intermetallic ZrTiMoIr [F-43m], neutral titanium-on-iridium antisite (Ti_{Ir}), vs. pure elements, 32 atoms/cell | MS-B86bl (remark: doubtful: it includes the strain energy of another functional's geometry) | formation energy E_f 1.84 eV
intermetallic RhNiZn2 [Fm-3m], neutral missing rhodium atom (v_{Rh}), vs. pure elements, 32 atoms/cell | OFR2 (remark: doubtful: it includes the strain energy of another functional's geometry) | formation energy E_f 0.97 eV